Computed values

r2SCAN+rVV10 gives orthorhombic CuMoTeO$_{6}$ (space group P2$_{1}$2$_{1}$2, no. 18) a bulk over shear modulus of 1.87, a longitudinal sound speed of 4.53 km/s, a transverse sound speed of 2.53 km/s, a mean sound speed of 2.82 km/s, a Debye temperature of 359 K and a minimum lattice thermal conductivity of 0.98 W/(m K).

DFT (r2SCAN) gives orthorhombic Zr$_{2}$TiRh$_{3}$ intermetallic (space group Immm, no. 71) (remark: metallic, and in good metals electrons carry most of the heat) a bulk over shear modulus of 2.85, a longitudinal sound speed of 5.51 km/s, a transverse sound speed of 2.69 km/s, a mean sound speed of 3.03 km/s, a Debye temperature of 350 K and a minimum lattice thermal conductivity of 0.92 W/(m K).

DFT (r2SCAN) gives monoclinic Zr$_{4}$CoRh$_{3}$ intermetallic (space group Pm, no. 6) (remark: metallic, and in good metals electrons carry most of the heat) a bulk over shear modulus of 3.24, a longitudinal sound speed of 5.03 km/s, a transverse sound speed of 2.35 km/s, a mean sound speed of 2.65 km/s, a Debye temperature of 303 K and a minimum lattice thermal conductivity of 0.80 W/(m K).

DFT (r2SCAN) gives Zr2VS4 (space group C2/m) (remark: metallic, and in good metals electrons carry most of the heat) a bulk over shear modulus of 1.54, a longitudinal sound speed of 5.90 km/s, a transverse sound speed of 3.48 km/s, a mean sound speed of 3.86 km/s, a Debye temperature of 430 K and a minimum lattice thermal conductivity of 1.0 W/(m K).

r2SCAN+rVV10 predicts that orthorhombic Ca$_{3}$Te$_{2}$Se (space group Immm, no. 71) has a bulk over shear modulus of 1.49, a longitudinal sound speed of 4.49 km/s, a transverse sound speed of 2.67 km/s, a mean sound speed of 2.96 km/s, a Debye temperature of 284 K and a minimum lattice thermal conductivity of 0.57 W/(m K).

DFT (r2SCAN) predicts that monoclinic Zr$_{4}$Mn$_{2}$In$_{5}$ intermetallic (space group P2/m, no. 10) (remark: metallic, and in good metals electrons carry most of the heat) has a bulk over shear modulus of 1.66, a longitudinal sound speed of 4.58 km/s, a transverse sound speed of 2.65 km/s, a mean sound speed of 2.94 km/s, a Debye temperature of 316 K and a minimum lattice thermal conductivity of 0.72 W/(m K).

DFT (r2SCAN) gives Ti3Pt3Zn2 (space group Immm) (remark: metallic, and in good metals electrons carry most of the heat) a bulk over shear modulus of 2.17, a longitudinal sound speed of 4.94 km/s, a transverse sound speed of 2.64 km/s, a mean sound speed of 2.95 km/s, a Debye temperature of 357 K and a minimum lattice thermal conductivity of 0.94 W/(m K).

DFT (r2SCAN) gives Co3Ni5 (space group P2/m) (remark: metallic, and in good metals electrons carry most of the heat) a bulk over shear modulus of 2.16, a longitudinal sound speed of 6.22 km/s, a transverse sound speed of 3.32 km/s, a mean sound speed of 3.71 km/s, a Debye temperature of 503 K and a minimum lattice thermal conductivity of 1.5 W/(m K).

DFT (r2SCAN) gives tetragonal nickel iridium indium carbide Ni$_{4}$Ir$_{2}$In$_{2}$C (space group P4/mmm, no. 123) (remark: metallic, and in good metals electrons carry most of the heat) a bulk over shear modulus of 3.10, a longitudinal sound speed of 4.89 km/s, a transverse sound speed of 2.32 km/s, a mean sound speed of 2.61 km/s, a Debye temperature of 332 K and a minimum lattice thermal conductivity of 0.97 W/(m K).

DFT (r2SCAN) gives tetragonal TiTa$_{4}$Ir$_{5}$ intermetallic (space group P4/mmm, no. 123) (remark: metallic, and in good metals electrons carry most of the heat) a bulk over shear modulus of 2.56, a longitudinal sound speed of 4.87 km/s, a transverse sound speed of 2.47 km/s, a mean sound speed of 2.77 km/s, a Debye temperature of 330 K and a minimum lattice thermal conductivity of 0.87 W/(m K).

DFT (r2SCAN) predicts that hexagonal Hf$_{4}$AuC$_{2}$Bi (space group P$\bar{6}$m2, no. 187) (remark: metallic, and in good metals electrons carry most of the heat) has a bulk over shear modulus of 2.47, a longitudinal sound speed of 4.11 km/s, a transverse sound speed of 2.11 km/s, a mean sound speed of 2.36 km/s, a Debye temperature of 272 K and a minimum lattice thermal conductivity of 0.70 W/(m K).

r2SCAN+rVV10 gives monoclinic barium calcium antimonide Ba$_{2}$Ca$_{3}$Sb$_{4}$ (space group P2$_{1}$/c, no. 14) a bulk over shear modulus of 1.47, a longitudinal sound speed of 3.78 km/s, a transverse sound speed of 2.26 km/s, a mean sound speed of 2.50 km/s, a Debye temperature of 230 K and a minimum lattice thermal conductivity of 0.44 W/(m K).

r2SCAN+U gives monoclinic barium vanadium oxide Ba$_{5}$V$_{5}$O$_{14}$ (space group C2/m, no. 12) a bulk over shear modulus of 2.38, a longitudinal sound speed of 5.25 km/s, a transverse sound speed of 2.73 km/s, a mean sound speed of 3.05 km/s, a Debye temperature of 372 K and a minimum lattice thermal conductivity of 1.0 W/(m K).

DFT (r2SCAN) predicts that tetragonal lanthanum copper phosphide LaCu$_{6}$P$_{2}$ (space group P4/mmm, no. 123) (remark: metallic, and in good metals electrons carry most of the heat) has a bulk over shear modulus of 2.66, a longitudinal sound speed of 4.82 km/s, a transverse sound speed of 2.41 km/s, a mean sound speed of 2.71 km/s, a Debye temperature of 329 K and a minimum lattice thermal conductivity of 0.90 W/(m K).

DFT (r2SCAN) gives tetragonal V$_{2}$CrIr$_{2}$CuAl$_{2}$ (space group P$\bar{4}$m2, no. 115) (remark: metallic, and in good metals electrons carry most of the heat) a bulk over shear modulus of 1.95, a longitudinal sound speed of 5.71 km/s, a transverse sound speed of 3.15 km/s, a mean sound speed of 3.51 km/s, a Debye temperature of 441 K and a minimum lattice thermal conductivity of 1.2 W/(m K).

DFT (r2SCAN) predicts that orthorhombic Y$_{11}$Ni$_{4}$In$_{9}$ intermetallic (space group Cmmm, no. 65) (remark: metallic, and in good metals electrons carry most of the heat) has a bulk over shear modulus of 1.89, a longitudinal sound speed of 4.27 km/s, a transverse sound speed of 2.38 km/s, a mean sound speed of 2.64 km/s, a Debye temperature of 274 K and a minimum lattice thermal conductivity of 0.61 W/(m K).

DFT (r2SCAN) gives tetragonal MgRhIn$_{5}$ intermetallic (space group P4/mmm, no. 123) (remark: metallic, and in good metals electrons carry most of the heat) a bulk over shear modulus of 7.13, a longitudinal sound speed of 3.20 km/s, a transverse sound speed of 1.10 km/s, a mean sound speed of 1.25 km/s, a Debye temperature of 132 K and a minimum lattice thermal conductivity of 0.38 W/(m K).

DFT (r2SCAN) gives MgNb3Ir4 (space group P4/mmm) (remark: metallic, and in good metals electrons carry most of the heat) a bulk over shear modulus of 2.47, a longitudinal sound speed of 4.87 km/s, a transverse sound speed of 2.50 km/s, a mean sound speed of 2.80 km/s, a Debye temperature of 333 K and a minimum lattice thermal conductivity of 0.88 W/(m K).

DFT (r2SCAN) predicts that tetragonal FeAuAl$_{2}$ intermetallic (space group P4/mmm, no. 123) (remark: metallic, and in good metals electrons carry most of the heat) has a bulk over shear modulus of 2.03, a longitudinal sound speed of 5.06 km/s, a transverse sound speed of 2.76 km/s, a mean sound speed of 3.07 km/s, a Debye temperature of 381 K and a minimum lattice thermal conductivity of 1.0 W/(m K).

DFT (r2SCAN) predicts that hexagonal CaCo$_{2}$Ga$_{3}$ intermetallic (space group P6/mmm, no. 191) (remark: metallic, and in good metals electrons carry most of the heat) has a bulk over shear modulus of 1.67, a longitudinal sound speed of 5.30 km/s, a transverse sound speed of 3.06 km/s, a mean sound speed of 3.39 km/s, a Debye temperature of 401 K and a minimum lattice thermal conductivity of 1.0 W/(m K).

DFT (r2SCAN) predicts that hexagonal Cu$_{3}$Au$_{3}$Ga intermetallic (space group P6$_{3}$/m, no. 176) (remark: metallic, and in good metals electrons carry most of the heat) has a bulk over shear modulus of 6.01, a longitudinal sound speed of 3.59 km/s, a transverse sound speed of 1.33 km/s, a mean sound speed of 1.50 km/s, a Debye temperature of 183 K and a minimum lattice thermal conductivity of 0.58 W/(m K).

DFT (r2SCAN) gives hexagonal Dy$_{3}$CuGeSe$_{7}$ (space group P6$_{3}$, no. 173) a bulk over shear modulus of 2.08, a longitudinal sound speed of 3.65 km/s, a transverse sound speed of 1.98 km/s, a mean sound speed of 2.20 km/s, a Debye temperature of 230 K and a minimum lattice thermal conductivity of 0.52 W/(m K).

DFT (r2SCAN) gives LiAg3O2 (space group Ibam) a bulk over shear modulus of 3.71, a longitudinal sound speed of 3.89 km/s, a transverse sound speed of 1.73 km/s, a mean sound speed of 1.95 km/s, a Debye temperature of 241 K and a minimum lattice thermal conductivity of 0.70 W/(m K).

DFT (r2SCAN) gives HfTi5N4 (space group C2/m) (remark: metallic, and in good metals electrons carry most of the heat) a bulk over shear modulus of 1.72, a longitudinal sound speed of 7.58 km/s, a transverse sound speed of 4.34 km/s, a mean sound speed of 4.82 km/s, a Debye temperature of 630 K and a minimum lattice thermal conductivity of 1.7 W/(m K).

DFT (r2SCAN) gives rhombohedral Ca$_{2}$NiPd$_{3}$ intermetallic (space group R$\bar{3}$m, no. 166) (remark: metallic, and in good metals electrons carry most of the heat) a bulk over shear modulus of 2.43, a longitudinal sound speed of 4.74 km/s, a transverse sound speed of 2.45 km/s, a mean sound speed of 2.74 km/s, a Debye temperature of 312 K and a minimum lattice thermal conductivity of 0.79 W/(m K).

r2SCAN+rVV10 predicts that monoclinic Zr$_{2}$AsSe$_{6}$ (space group C2/m, no. 12) (remark: metallic, and in good metals electrons carry most of the heat) has a bulk over shear modulus of 2.57, a longitudinal sound speed of 3.04 km/s, a transverse sound speed of 1.54 km/s, a mean sound speed of 1.73 km/s, a Debye temperature of 175 K and a minimum lattice thermal conductivity of 0.39 W/(m K).

r2SCAN+U+rVV10 gives monoclinic MnAl$_{2}$Br$_{2}$Cl$_{6}$ (space group C2/m, no. 12) a bulk over shear modulus of 2.17, a longitudinal sound speed of 2.54 km/s, a transverse sound speed of 1.36 km/s, a mean sound speed of 1.51 km/s, a Debye temperature of 149 K and a minimum lattice thermal conductivity of 0.32 W/(m K).

r2SCAN+rVV10 predicts that C6H11O5N (space group P1) has a bulk over shear modulus of 2.20, a longitudinal sound speed of 4.85 km/s, a transverse sound speed of 2.58 km/s, a mean sound speed of 2.88 km/s, a Debye temperature of 432 K and a minimum lattice thermal conductivity of 1.4 W/(m K).

DFT (r2SCAN) predicts that orthorhombic YBe$_{2}$B$_{4}$O$_{8}$(BO$_{3}$) (space group Pna2$_{1}$, no. 33) has a bulk over shear modulus of 1.90, a longitudinal sound speed of 8.06 km/s, a transverse sound speed of 4.48 km/s, a mean sound speed of 4.99 km/s, a Debye temperature of 696 K and a minimum lattice thermal conductivity of 2.1 W/(m K).

r2SCAN+rVV10 predicts that triclinic Rh(O$_{2}$)F$_{4}$ (space group P$\bar{1}$, no. 2) has a bulk over shear modulus of 1.98, a longitudinal sound speed of 3.19 km/s, a transverse sound speed of 1.75 km/s, a mean sound speed of 1.95 km/s, a Debye temperature of 242 K and a minimum lattice thermal conductivity of 0.64 W/(m K).

r2SCAN+rVV10 gives monoclinic strontium sulfide Sr$_{6}$S$_{5}$ (space group C2/m, no. 12) a bulk over shear modulus of 1.48, a longitudinal sound speed of 4.95 km/s, a transverse sound speed of 2.95 km/s, a mean sound speed of 3.27 km/s, a Debye temperature of 314 K and a minimum lattice thermal conductivity of 0.63 W/(m K).

DFT (r2SCAN) gives orthorhombic SrCa$_{2}$Ag$_{4}$ intermetallic (space group Immm, no. 71) (remark: metallic, and in good metals electrons carry most of the heat) a bulk over shear modulus of 2.39, a longitudinal sound speed of 3.44 km/s, a transverse sound speed of 1.78 km/s, a mean sound speed of 1.99 km/s, a Debye temperature of 198 K and a minimum lattice thermal conductivity of 0.43 W/(m K).